- PdPtTi6 (Pm-3): HSE06 density of states within about 0.2 eV of the Fermi energy 0.800 states/eV per atom